{"formula": "MnTc2O6", "sg": "P-31m", "xc": "r2SCAN", "volume [A^3/atom]": 9.8}
{"formula": "VNiGe", "sg": "Pnma", "xc": "PBEsol", "volume [A^3/atom]": 12.6}
{"formula": "SnWO4", "sg": "Pnna", "lab value": "band gap 1.7 eV (α, orthorhombic); SnWO4 (β, cubic, P213): band gap 2.6 eV", "xc": "HSEsol", "calculated E_g^dir [eV]": 2.05, "calculated electronic band gap E_g with SOC included [eV]": 1.94, "crystal density [g cm⁻³]": 7.58, "energy relative to competing phases [meV atom⁻¹]": 18}
{"formula": "HfIrOH2", "sg": "Pmmn", "xc": "a learned potential, on a structure that the potential relaxed and DFT didn't", "MLIP-relaxed volume (no DFT relaxation) [A^3/atom]": 9.83, "MLIP formation energy (MLIP-relaxed structure, no DFT relaxation) [eV per atom]": -1.201, "ΔE_MLIP vs. competing phases (MLIP-relaxed, not DFT-relaxed) [meV atom⁻¹]": 247}
{"formula": "Li2Fe(O2)(PO4)", "sg": "P2_1/m", "xc": "r2SCAN+U", "E_f [eV per atom]": -2.06}
{"formula": "ThCo2", "sg": "I4_1/amd", "xc": "r2SCAN", "crystal density [g cm⁻³]": 10.44, "energy relative to competing phases [meV atom⁻¹]": 41, "cohesive energy E_c [eV per atom]": 5.21, "total DOS at the Fermi energy [per eV per atom]": 0.60}
{"formula": "In2SnO5", "sg": "P-1", "case": "NSP calculation", "xc": "r2SCAN+rVV10", "E_f [eV per atom]": -1.88}
{"formula": "Cd17Br32", "sg": "R-3", "xc": "r2SCAN+rVV10", "shear modulus G [GPa]": 10, "elastic modulus [GPa]": 28}
{"formula": "As9F", "sg": "P3", "xc": "r2SCAN+rVV10", "volume [A^3/atom]": 36.4}
{"formula": "Y3GaO6", "sg": "R-3", "xc": "r2SCAN+U", "volume [A^3/atom]": 13.4}
{"formula": "CoBTe3", "sg": "C2/m", "xc": "r2SCAN+rVV10", "E_f [eV per atom]": -0.04}
{"formula": "Sc2MnNi2Ga", "sg": "P-3m1", "xc": "r2SCAN", "crystal density [g cm⁻³]": 6.11, "energy relative to competing phases [meV atom⁻¹]": 43, "cohesive energy E_c [eV per atom]": 4.38, "total DOS at the Fermi energy [per eV per atom]": 0.68}